Simulation summary

According to unimolecular rate theory on ωB97M-V//PBE0-D3(BJ), gaseous cyclo[C(CH2CH3)(SiCl3)CHCHCHCH] (10 Pa in 100 Pa of N2) (remark: this method missed its lab check on main-group rates; faster routes may be missing) has a log10 of an upper bound on the total one-step unimolecular decomposition rate in s⁻¹ (400 °C) of -2.0.

At the unimolecular rate theory on PBE0-D3(BJ) level, gaseous Sc(Me-amd)3 (10 Pa in 100 Pa of N2, Me-amd: N,N'-dimethylacetamidinate) (remark: the same calculation in ωB97M-V missed its lab check on main-group rates) shows a log10 of an upper bound on the total one-step unimolecular decomposition rate in s⁻¹ (100 °C) of -18.9, a log10 of an upper bound on the total one-step unimolecular decomposition rate in s⁻¹ (200 °C) of -10.9, a log10 of an upper bound on the total one-step unimolecular decomposition rate in s⁻¹ (300 °C) of -5.7 and a log10 of an upper bound on the total one-step unimolecular decomposition rate in s⁻¹ (400 °C) of -2.0.

At the unimolecular rate theory on r2SCAN-D4//PBE0-D3(BJ) level, gaseous Nb((CH3)3CN)(N(CH3)2)3 (10 Pa in 100 Pa of N2) (remark: the same calculation in ωB97M-V missed its lab check on main-group rates) shows a log10 of an upper bound on the total one-step unimolecular decomposition rate in s⁻¹ (300 °C) of -1.8 and a log10 of an upper bound on the total one-step unimolecular decomposition rate in s⁻¹ (400 °C) of 1.4.